First-principles data

When a missing Sr atom in monoclinic Sr2ScSbO6 is calculated with r²SCAN with HSE06 band edges, the emission FWHM at 300 K for electron capture in charge state -1 is 0.67 eV. We ran r²SCAN with HSE06 band edges on an In self-interstitial in delafossite copper indium oxide [R-3m] (remark: further charges may be stable) and found that its emission FWHM at 300 K for electron capture in charge state +2 is 0.29 eV. When F incorporated on the O sublattice in double perovskite strontium zinc tungstate [P2_1/c] (at (0.31, 0.24, 0.03) on a 4e lattice site) is calculated with r²SCAN with HSE06 band edges (remark: further charges may be stable; The perfect crystal gains by a distortion that a defect or a carrier set off in another calculation, so it is probably unstable at 0 K, and these numbers are for the undistorted form), the PL band width W(300 K) for hole capture by the 0 state is 0.68 eV. When a Zr self-interstitial in Y4Zr3O12 [P-1] is calculated with r²SCAN with HSE06 band edges, the PL band width W(300 K) for hole capture by the +3 state is 0.63 eV. When Mg incorporated on the Y sublattice in yttrium indium oxide (YInO3) [P6_3cm] (at (0, 0, 0), Wyckoff 2a) is calculated with DD-RSH-CAM (remark: further charges may be stable), the emission FWHM at 300 K for electron capture in charge state 0 is 0.71 eV. We ran DFT-HSE06 on N vacancy in Si(CN2)2 [Pn-3m] (remark: The perfect crystal gains by a distortion that a defect or a carrier set off in another calculation, so it is probably unstable at 0 K, and these numbers are for the undistorted form; From another starting structure this defect rearranged the whole cell, so a lower form exists, its energies are upper limits, and its levels may be wrong) and found that its PL band width W(300 K) for hole capture by the 0 state is 1.10 eV. When an interstitial Cu atom in yttrium carbodiimide (Y2(CN2)3) [C2/m] is calculated with r²SCAN with HSE06 band edges, the PL band width W(300 K) for hole capture by the 0 state is 0.46 eV. We ran r²SCAN+rVV10 with HSE06 band edges on a Rb self-interstitial in RbPaS3 [Pm-3m] (remark: further charges may be stable) and found that its PL band width W(300 K) for hole capture by the 0 state is 0.37 eV.